Calculated properties

crystal; space group; system; method; remark; highest power factor over relaxation time (300 K) [×10¹⁰ W/(m K² s)]; highest power factor over relaxation time (600 K) [×10¹⁰ W/(m K² s)]; highest power factor over relaxation time (900 K) [×10¹⁰ W/(m K² s)]
tritin tetroxide; No. 135; mobile electrons; r2SCAN + spin-orbit coupling; -; 6.2; 14; 22
Ga₇InSb₈; No. 216; valence-band holes; HSE06 + spin-orbit coupling; -; 4.2; 14; 28
SnLa₂O₅; No. 55; mobile electrons; r2SCAN + spin-orbit coupling; -; 3.5; 12; 22
C6H4CuN5; P-1; holes; HSE06 + spin-orbit coupling; The holes are so heavy that they may hop rather than move in bands, which the calculation assumes; 6.2; 9.2; 9.0
RhPdAgO₄; No. 74; valence-band holes; r2SCAN + spin-orbit coupling; The undoped crystal's own electrons and holes change the coefficient by 10 μV/K or more up to 10¹⁸ per cm³ at 300 K, up to 10²⁰ at 600 K and up to 10²¹ at 900 K, and the second set's often at heavier doping and lower temperature too. Those values, of which some even have their sign reversed, hang on the gap, and on giving electrons and holes the same relaxation time. r2SCAN usually makes a gap too narrow. HSE06 gives these bands a gap of 1.21 eV; 14; 28; 29
LiSbS2; C2/c; electrons; HSE06 + spin-orbit coupling; -; 20; 55; 95
thulium formate; No. 160; mobile electrons; HSE06; -; 9.1; 24; 42
SrGa2P2; R-3m; electrons; r2SCAN + spin-orbit coupling; The undoped crystal's own electrons and holes change the coefficient by 10 μV/K or more up to 10¹⁹ per cm³ at 600 K and up to 10¹⁹ at 900 K, and the second set's often at heavier doping and lower temperature too. Those values hang on the gap, and on giving electrons and holes the same relaxation time. r2SCAN usually makes a gap too narrow. HSE06 gives these bands a gap of 0.56 eV; 18; 47; 81
mercuric iodate; No. 4; mobile electrons; r2SCAN + spin-orbit coupling; -; 6.4; 13; 18
In₃SbS₆; No. 11; valence-band holes; r2SCAN + spin-orbit coupling; -; 7.7; 15; 20
Sr2ZnSi2O7; P-421m; electrons; r2SCAN + spin-orbit coupling; -; 2.8; 7.7; 14
Zr3N4; Pnma; holes; HSE06 + spin-orbit coupling; -; 3.8; 12; 21